SevenNet-0+D3(BJ) (machine-learned potential) gives a neutral vacant Ba site (Va<sub>Ba</sub>) in SnTiBa<sub>2</sub>O<sub>6</sub> in Fm-3m, no. 225 (vs. pure elements, 30 atoms/cell) a formation enthalpy of 9.00 eV.
r2SCAN+D3(BJ)-ATM gives the neutral H interstitial (H<sub>i</sub>) in ordered Mg<sub>0.5</sub>Cd<sub>0.5</sub>Se in P3m1, no. 156 (vs. pure elements, 36 atoms/cell) (remark: doubtful: it includes the strain energy of another functional's geometry) a formation enthalpy of 2.18 eV.
r²SCAN predicts that a neutral vacant Ti site (Va<sub>Ti</sub>) in NbTiO<sub>4</sub> in Pmma, no. 51 (vs. pure elements, 24 atoms/cell) has a formation enthalpy of 3.54 eV.
r²SCAN predicts that the neutral Cu interstitial (Cu<sub>i</sub>) in α-Sn (vs. pure elements, 32 atoms/cell) (remark: doubtful: it includes the strain energy of another functional's geometry) has a formation enthalpy of 1.54 eV.
PET-OMat-S (machine-learned potential) gives a neutral Te-on-Mo antisite (Te<sub>Mo</sub>) in MoTaTe<sub>4</sub> in P-6m2, no. 187 (vs. pure elements, 24 atoms/cell) (remark: doubtful: it includes the strain energy of another functional's geometry) a formation enthalpy of 3.38 eV.
r²SCAN gives a neutral Se vacancy in OsSe2 in Pa-3 (24-atom cell, Os-rich) a formation enthalpy of 3.92 eV.
SevenNet-0 (machine-learned potential) predicts that a neutral O vacancy in delafossite CuRhO2 in R-3m (under +3% of biaxial strain in the (0001) plane, 28-atom cell, from the pure elements) has a formation enthalpy of 2.70 eV.
SevenNet-l3i5 (machine-learned potential) gives a neutral vacant Ge site (Va<sub>Ge</sub>) in zinc-blende Si<sub>0.5</sub>Ge<sub>0.5</sub> (supercell size: 32 atoms, chemical potential limit: Ge-rich) a formation enthalpy of 2.20 eV.
MACE-MPA-0 (machine-learned potential) gives a neutral O interstitial in α-NaFeO2-type NaInO2 in R-3m (under +2.4% of biaxial strain in the (0001) plane (on the ordered crystal's own axes), 28-atom cell, from the pure elements) a formation enthalpy of 0.97 eV.
r²SCAN gives a neutral vacant In site (Va<sub>In</sub>) (site 2 of 5) in In<sub>5</sub>NP<sub>2</sub>As<sub>2</sub> in Cm, no. 8 (vs. pure elements, 30 atoms/cell) a formation enthalpy of 2.87 eV.
GGA-PBEsol predicts that a neutral vacant As site (Va<sub>As</sub>) in Mg<sub>3</sub>Li<sub>2</sub>As<sub>2</sub>Se in P4/mmm, no. 123 (vs. pure elements, 32 atoms/cell) has a formation enthalpy of 1.50 eV.
PET-OMat-S (machine-learned potential) predicts that a neutral Cu-on-Ni antisite (Cu<sub>Ni</sub>) (site 1 of 3) in Al<sub>2</sub>Cu<sub>3</sub>Ni<sub>3</sub> in P-4m2, no. 115 (vs. pure elements, 32 atoms/cell) has a formation enthalpy of 0.45 eV.
PET-OMat-S (machine-learned potential) gives the neutral Li interstitial (Li<sub>i</sub>) in InY<sub>2</sub>N<sub>3</sub> in I4/mmm, no. 139 (vs. pure elements, 30 atoms/cell) a formation enthalpy of 1.48 eV.
GGA-PBEsol predicts that a neutral Zn vacancy (site 1 of 2) in Mg2CdZn2O5 in Cm (30-atom cell, from the pure elements) has a formation enthalpy of 5.95 eV.
PBE+D3(BJ) gives a neutral P-on-Ga antisite in zinc-blende GaP in F-43m (32-atom cell, P-rich) (remark: doubtful: it includes the strain energy of another functional's geometry) a formation enthalpy of 2.04 eV.
MACE-MPA-0 (machine-learned potential) gives a neutral vacant Zr site (Va<sub>Zr</sub>) (next to 6 Ti and 6 Zr) in ordered Zr<sub>0.4</sub>Ti<sub>0.6</sub> in Cm, no. 8 (supercell size: 30 atoms, chemical potential limit: Ti-rich) a formation enthalpy of 2.00 eV.
RPBE gives a neutral vacant Cu site (Va<sub>Cu</sub>) (site 1 of 2) in Cu<sub>2</sub>GeSe<sub>3</sub> in Cc, no. 9 (vs. pure elements, 36 atoms/cell) (remark: doubtful: it includes the strain energy of another functional's geometry) a formation enthalpy of -0.40 eV.
optB86b-vdW predicts that a neutral vacant Pb site (Va<sub>Pb</sub>) in ordered PbS<sub>0.5</sub>Se<sub>0.5</sub> in R-3m, no. 166 (vs. pure elements, 28 atoms/cell) (remark: doubtful: it includes the strain energy of another functional's geometry) has a formation enthalpy of 2.42 eV.
PET-OMat-S (machine-learned potential) gives a neutral vacant C site (Va<sub>C</sub>) in wurtzite SiC (48-atom supercell at -0.75% equibiaxial strain parallel to (0001), Si-rich growth conditions) a formation enthalpy of 3.09 eV.
PET-OMAD-S (machine-learned potential) predicts that a neutral Te-on-Sb antisite (Te<sub>Sb</sub>) (site 2 of 4) in SnGe<sub>2</sub>Sb<sub>6</sub>S<sub>3</sub>Te<sub>9</sub> in Cm, no. 8 (vs. pure elements, 42 atoms/cell) (remark: doubtful: it includes the strain energy of another functional's geometry) has a formation enthalpy of 0.96 eV.
GGA-PBEsol predicts that a neutral vacant Na site (Va<sub>Na</sub>) in CaNa<sub>2</sub>OF<sub>2</sub> in P4/mmm, no. 123 (vs. pure elements, 24 atoms/cell) (remark: doubtful: it includes the strain energy of another functional's geometry) has a formation enthalpy of 3.17 eV.
vdW-DF gives a neutral vacant Si site (Va<sub>Si</sub>) (10-fold site) in Ta<sub>2</sub>ZrSi<sub>6</sub> in C222, no. 21 (vs. pure elements, 36 atoms/cell) (remark: doubtful: it includes the strain energy of another functional's geometry) a formation enthalpy of 1.93 eV.
GGA-PBE predicts that a neutral native Na interstitial (Na<sub>i</sub>) in Sn<sub>2</sub>Na in C2/m, no. 12 (supercell size: 24 atoms, chemical potential limit: Na-rich) (remark: doubtful: it includes the strain energy of another functional's geometry) has a formation enthalpy of 0.69 eV.
r2SCAN+rVV10 gives a neutral Cu vacancy (site 2 of 2) in Cu2AlGaS4 in I-4 (32-atom cell, from the pure elements) (remark: doubtful: it includes the strain energy of another functional's geometry) a formation enthalpy of 0.95 eV.